Calculations on chalcopyrite BeGeAs2 with derived from HSE06, and from the study of doping limits (r²SCAN, against HSE06's band edges) yield a span between the two doping limits of 1.60 eV.

With derived from HSE06, and from the study of doping limits (r²SCAN, against HSE06's band edges), we obtain for ordered AlSb0.125As0.875 (space group F-43m, #216) a span between the two doping limits of 2.69 eV.

Calculations on cubic antiperovskite Ca3SbN with derived from HSE06, and from the study of doping limits (r²SCAN, against HSE06's band edges) yield a span between the two doping limits of 2.44 eV.

With derived from HSE06, and from the study of doping limits (r²SCAN, against HSE06's band edges), we obtain for GaZnCuSe3 (space group I-42d, #122) a span between the two doping limits of 0.94 eV.

With derived from HSE06, and from the study of doping limits (r²SCAN, against HSE06's band edges), we obtain for kesterite Cu2ZnSiS4 (space group I-4) a span between the two doping limits of 1.09 eV.

With derived from HSE06+D3, and from the study of doping limits (r²SCAN, against HSE06's band edges), we obtain for Hg2CdSeS2 (space group Cmc21) a span between the two doping limits of 1.48 eV.

With derived from HSE06, and from the study of doping limits (r²SCAN+rVV10, against HSE06's band edges), we obtain for ZnMg2Te3 (space group Cc, #9) a span between the two doping limits of 2.42 eV.

With derived from HSE06, and from the study of doping limits (r²SCAN, against HSE06's band edges), we obtain for ordered In1.5Ga0.5O3 (space group R-3, #148) a span between the two doping limits of 3.66 eV.

With derived from HSE06, and from the study of doping limits (r²SCAN, against HSE06's band edges), we obtain for orthorhombic Cu8GeS6 a span between the two doping limits of 0.67 eV.

Calculations on GaAlP2 (space group P-4m2) with derived from HSE06, and from the study of doping limits (r²SCAN, against HSE06's band edges) yield a span between the two doping limits of 3.05 eV.

Calculations on ScZn2SbO6 (space group R3, #146) with derived from HSE06, and from the study of doping limits (r²SCAN, against HSE06's band edges) yield a span between the two doping limits of 1.34 eV.

With derived from HSE06, and from the study of doping limits (r²SCAN, against HSE06's band edges), we obtain for InZnAgTe3 (space group I-42d, #122) a span between the two doping limits of 0.74 eV.